First-principles data

| compound | case | method | remark | result |
|---|---|---|---|---|
| clean Si-Co-Si trilayer-terminated CoSi<sub>2</sub>(111) | surface Co atom (bonded to 7 Si, and to Ta of the adsorbate; 0.2 Å below the adsorbate-free surface's top heavy atom) beside reacted Ta(NMe2)5 (split into C8H24N4Ta (on Co and Si) and C2H6N (on Si)), coverage 0.91 per nm² | r2SCAN ΔSCF on r2SCAN+rVV10 geometries | its lab check passed, but had no case like this; other products may be lower | Co 2p3/2 binding energy shift relative to the substrate peak -0.01 eV; initial-state part of BE(Co 2p3/2) − BE(substrate Co 2p3/2) 0.12 eV; core-hole screening contribution to the Co 2p3/2 BE shift relative to the substrate signal -0.13 eV |
| bare (0001)-oriented cobalt surface | surface Co atom (bonded to H and 9 Co; level with the adsorbate-free surface's top heavy atom; one of 2 alike) beside reacted SiH4 (split into SiH3 (on Co) and H (on Co)), coverage 1.19 per nm² | RPBE ΔSCF on r2SCAN+rVV10 geometries | its lab check passed, but had no case like this; other products may be lower; about the mean of a spin-split line | Co 2p3/2 binding energy shift relative to the substrate peak -0.14 eV |